First-principles data

amorphous InGaZnO4 (cooled at 270 K/ps), O atom (neighbours Zn at 1.93 Å (which has 4 O), Zn at 2.09 Å (4 O), In at 2.18 Å (4 O), In at 2.23 Å (6 O); 3.15 Å from the defect) at an O vacancy (charge 0; the missing O was bonded to 2 In and 1 Ga; nearest metals In at 1.7 Å, In at 1.8 Å, Ga at 2.4 Å, Ga at 3.5 Å and In at 3.7 Å), 1 eV broadening, energy scale calibrated to ZnO's measured peak
functional: r²SCAN with a full core hole
remark: not checked against measurements; a learned potential made the glass; includes a lasting rearrangement of the glass
O K-edge absorption intensity at the top of peak 1 of 4 (as a cross section): 0.92 Mb
maximum cross-section σ$_{max}$ of O K-edge absorption peak 2 of 4: 0.68 Mb
O K-edge absorption cross section at the 3rd of 4 peaks: 0.58 Mb
absolute height of the 4th of 4 oxygen K-edge XAS peaks: 0.38 Mb